Computed values

bismuth tantalum selenide BiTaSe₂ (space group #187) by r²SCAN+rVV10 => ΔHf -0.7 eV/atom
zinc zirconium nitride ZnZr₂N₃ (space group #160) by r²SCAN+rVV10 => ΔHf -1.4 eV/atom
potassium titanium bismuth hydride KTi₂Bi₂H (space group #123) by DFT (PBEsol) => ΔHf -0.3 eV/atom
alpha-TeO2 (space group P41212) by r²SCAN+D4 => ΔHf -1.1 eV/atom [observed: formation enthalpy -321.96 kJ/mol (298 K)]
PbSe2 (space group I4/mcm) by r2SCAN meta-GGA => ΔHf -0.4 eV/atom
PbYCuTe2Se (space group Cmcm) by r2SCAN meta-GGA => ΔHf -1.0 eV/atom
niobium(V) oxychloride (space group #113) by r²SCAN+D4 => ΔHf -2.0 eV/atom [observed: NbOCl3 (P42/mnm): formation enthalpy -879.5 kJ/mol, or -1.823 eV/atom (298 K)]
zirconium mercury nitride Zr₃HgN (space group #221) by r2SCAN meta-GGA => ΔHf -0.9 eV/atom
barium lutetium tantalate (space group #225) by r2SCAN meta-GGA => ΔHf -3.5 eV/atom
Cs2BeF4 (space group Pnma) by r2SCAN meta-GGA => ΔHf -3.3 eV/atom
Ti₂GeC MAX phase (space group #194) by DFT (PBEsol) => ΔHf -0.9 eV/atom
CsRbGe2Br6 (space group R3) by r2SCAN meta-GGA => ΔHf -1.2 eV/atom